| Compound | Symmetry | System | Method | Remark | Result |
|---|---|---|---|---|---|
| alpha-Al2O3 | R-3c | defect pair of a substitutional Y impurity at the Al site and a substitutional F impurity at the O site (Y(Al)–F(O)), charge +1, atom: F with 3 Al at 1.93 to 2.20 Å and 1 Y at 2.39 Å, part of the defect | HSE06 ΔSCF on r2SCAN geometries | such values missed their lab check, which had only other elements | F 1s BE shift referenced to the fluorine-on-oxygen defect with charge +1 -0.21 eV |
| Si0.5Ge0.5(100) with every Si–Ge dimer saturated by OH (on Si) and H (on Ge), adjacent dimers in a row oppositely oriented | - | F atom (bonded to Si of the surface; F-surface Si 1.59 Å) of reacted ClF3 (split into Cl (on Si) and 3 × F (on Si)), θ = 0.82 nm⁻² | r2SCAN ΔSCF on r2SCAN+rVV10 geometries | not checked against measurements; one random arrangement of the alloy; other products may be lower | ΔBE F 1s vs. gaseous ClF3 reference averaged over 3 F atoms bonded to Cl -2.29 eV; initial-state contribution to the F 1s XPS shift relative to F bonded to Cl in the isolated ClF3 molecule, averaged over 3 such atoms -1.35 eV; screening-induced part of the F 1s core-level shift relative to the average of 3 F atoms bonded to Cl in free ClF3 molecules -0.94 eV |
| 4H-SiC | - | defect pair of F in an interstitial position and a substitutional Ti impurity at the Si site (F(i)–Ti(Si)), 4H polytype, charge -1, on the Si site with 4 C at 1.89 to 1.90 Å, atom: F with 2 Si at 1.88 Å, 1 Ti at 1.92 Å and 6 C at 2.26 to 2.34 Å, part of the defect | PBEsol ΔSCF on r2SCAN geometries | such values missed their lab check, which had only other elements | F 1s BE shift referenced to the fluorine-on-carbon defect with charge +1 -2.57 eV |
| F-terminated Si(100)-(2×1) (one F per dimer atom) | - | F atom (in CF2; bonded to C; one of 2 alike) of reacted CF2 (inserted into a surface Si-Si bond), θ = 0.85 nm⁻² | PBEsol ΔSCF on r2SCAN+rVV10 geometries | not checked against measurements; other products may be lower | F 1s core-level shift (CLS) from the line of F bound to C in gas-phase CF2 -3.42 eV |
| HfO2(-111) (monoclinic, hydroxylated, 2.3 terminal OH nm⁻² + 2.3 bridging OH nm⁻²) | - | F atom (bonded to C, and to Hf of the surface) of intact adsorbed CF2, θ = 0.76 nm⁻² | HSE06 ΔSCF on r2SCAN+rVV10 geometries | not checked against measurements; at best metastable, as a reacted form is lower; a bond of the surface opens | F 1s core-level shift (CLS) from the line of F bound to C in gas-phase CF2 -4.60 eV |